Calculations on rupture of the silicon–oxygen bond of the low-k organosilicate model compound Si(CH$_3$)$_2$(OH)-OSi(OH)$_3$ by the F⁻ anion in an aqueous medium (explicit solvation by 3 extra waters, 1 molar etchant, direct channel, not via an adduct) with ωB97M-V/C-PCM//B3LYP-D4 (remark: this method missed its lab check; a lower path may exist) yield a Gibbs energy barrier at 25 °C (largest rise from the reactants or any minimum reached first) of 105.2 kJ/mol and a log10 of the Eyring rate per bond in s⁻¹ (25 °C, 1 mol/L of etchant) of -5.6.
With ωB97M-V/C-PCM//B3LYP-D4, we obtain for Ge–O bond cleavage in Ge(OH)$_2$F-OGe(OH)$_3$ (a cluster model of GeO$_2$) by OH⁻ in aqueous solution (3 additional explicit waters, etchant concentration 1 mol/L, associative mechanism, alternative to the lowest-energy path located) (remark: this method missed its lab check) a Gibbs energy barrier at 25 °C (largest rise from the reactants or any minimum reached first) of 79.0 kJ/mol.
With ωB97M-V/SMD//B3LYP-D4, we obtain for the aqueous oxidation of the Si-As bond of SiH2(OH)-AsH2 (a cluster model of arsenic-doped silicon) by H2O2 (3 further explicit waters, etchant at 1 mol/L, multistep oxidation) (remark: this method missed its lab check) a Gibbs energy barrier at 25 °C (largest rise from the reactants or any minimum reached first) of 104.1 kJ/mol, a log10 of the Eyring rate per bond in s⁻¹ (25 °C, 1 mol/L of etchant) of -5.4 and a log10 of the second-order Eyring rate constant per bond in L mol⁻¹ s⁻¹ (25 °C, dilute limit) of -5.4.
With LC-ωPBE-D3(BJ)/SMD//B3LYP-D4, we obtain for HF-mediated Si–O bond scission in the SiO$_2$ model cluster Si(OSiH$_3$)(OH)$_2$-OSiH$_3$ in water (microsolvated by 6 extra waters, 1 mol/L etchant, associative route) (remark: this method missed its lab check) a Gibbs energy barrier at 25 °C (largest rise from the reactants or any minimum reached first) of 65.1 kJ/mol and a log10 of the Eyring rate per bond in s⁻¹ (25 °C, 1 mol/L of etchant) of 1.4.